DFT results

WIr2In (P4/mmm), Pb substituting for In, 1 in 8 by DFT (r2SCAN) → N(E) within ~0.4 eV of EF 0.450 states/eV per atom
TiZrHfS₂Se₄ (#2) by rVV10 → mixing enthalpy with respect to C2/m Hf₂TiS₂Se₄ and C2/m Zr₂TiS₂Se₄ -0.019 meV per atom
Sc₄Sb₃Se (#65), Sn_Sb (site 1 of 2), 1 in 12 by DFT (LDA) → N(E) within ~0.4 eV of EF 0.332 states/eV per atom
Hf4RhIn (P4/mmm) by DFT (r2SCAN) → enthalpy of formation -0.45 eV per atom
RhCr₈ (#139) by r2SCAN+rVV10 → cell volume per atom 11.6 Å3/atom
BiSb₅Se₂Te₇ (#156), As_Se (3-fold site), 1 in 6 by SevenNet-l3i5+D3(BJ) (machine-learned potential) → ΔE_sub 0.56 eV
Mo₃Zr₂Si₄ (#14) by DFT (r2SCAN) → lattice constant a 6.701 angstrom, lattice parameter b 6.739 angstrom, unit cell dimension c 6.594 angstrom
Al₄Co₃Mn (#123) by DFT-PBEsol → N(E) within ~0.2 eV of EF 0.479 states/eV per atom, spin polarization near the Fermi level -18.18 %, polycrystalline shear modulus in the Voigt-Reuss-Hill approximation 112.8 GPa, aggregate Young's modulus Y (VRH) 279.6 GPa, elastic constant C11 303.1 GPa, elastic constant C12 119.3 GPa
AuTlI₆ (#12) by DFT-PBEsol → enthalpy of formation -0.38 eV per atom
CuCo₂Ru (#119) by r2SCAN+rVV10 → N(E) within ~0.4 eV of EF 0.575 states/eV per atom, spin polarization near the Fermi level -31.37 %, maximum spin magnetic moment on a single atom 2.080 μ_B
ordered Cd₀.₃₇₅Hg₀.₁₂₅Mg₀.₅S₀.₂₅Se₀.₇₅ (#8) by WC (remark: doubtful: it includes the strain energy of another functional's geometry) → enthalpy of formation -0.90 eV per atom
BiY₆Se₅ (#12), (010) surface plane, 6.1 Å film by BEEF-vdW → N(E) within ~0.2 eV of EF 0.722 states/eV per atom
strontium pyrotantalate (Sr₂Ta₂O₇) (#12), Cl_O (3-fold site), 1 in 21 by HISS (remark: doubtful: differences from other cells or methods may come from unequal k-meshes, smearings or other settings) → maximum spin magnetic moment on a single atom 0.264 μ_B
D019 Fe₃Ge, (101̄1) surface plane, 12.0 Å film by DFT-PBEsol → magnetic moment 1.59 μB per atom
Sn3Br2I4 (P-3m1), Se substituting for Br, 12.5% Se by DFT (r2SCAN) (remark: doubtful: the moment doesn't fit the electron count, so bands are partly filled on this k-mesh) → computed largest energy gap near the Fermi level 1.792 eV, computed HOMO-LUMO gap 0.000 eV
Ca2TaPt3Si4 (C222) by vdW-DF2 → N(E) within ~0.4 eV of EF 0.456 states/eV per atom
RuZr₄ (#87), neutral V_Ru, 25-atom cell, Ru-rich by DFT-PBEsol → defect formation energy 2.02 eV
GaPdBa, film with its surfaces parallel to the (110) planes, about 10 Å thick (on the ordered crystal's own axes) by WC → vacuum work function 1.54 eV
NiRuY₂ (#225), (110) surface plane, 7.1 Å film by DFT-PBEsol → vacuum work function 3.68 eV
Ca2Pd6Sn (P-3m1) by hybrid DFT (HSE06) → computed Eg 0.00 eV
Ga₄GeSb₂Te (#121) by DFT (r2SCAN) → computed Eg 0.48 eV
WSi (P4/nmm), (101) surface, 11.0 Å film by mBEEF → vacuum work function 4.87 eV
HfY₂N₃ (#164) by HISS → N(E) within ~0.4 eV of EF 0.151 states/eV per atom
K2NiF4-type ZrBa₂O₄, Ca_Zr, 1 in 5 by DFT-PBEsol → ΔE_sub 6.83 eV
Zn₂Ag₂TeO₆ (#12) by DFT-PBEsol (remark: without LO-TO splitting) → highest Γ-point phonon frequency 642 cm-1
CuSbTe (#62), (110) surface plane, 8.2 Å film by MACE-MPA-0 (machine-learned potential) → γ_surf 0.37 J m⁻²
Ta₂Zr (#194), Ti_Ta (6-fold site), 1 in 24 by DFT (r2SCAN) → lattice constant a 5.568 angstrom, unit cell dimension c 8.946 angstrom, average distance from the dopant site to its 6 nearest neighbors 2.757 angstrom, relative variation of the volume per atom -0.206 %
ditungsten trinitride (W₂N₃), S_N (3-fold site) in a sheet, 1 in 21 by HISS (remark: doubtful) → vacuum work function 7.84 eV
AgGe₂As₃ (#9) by DFT-PBEsol → enthalpy of formation 0.06 eV per atom
ordered CsMg₀.₅Zn₀.₅AgS₂ (#21) by MACE-MPA-0+D3(BJ) (machine-learned potential) → bulk modulus 23 GPa
Pt₅V₄Ti (#123), (110) surface plane, 7.6 Å film by MS1 → computed Eg 0.00 eV
Zn₁₀Cu₂Zr (#2) by DFT-PBEsol → N(E) within ~0.4 eV of EF 0.286 states/eV per atom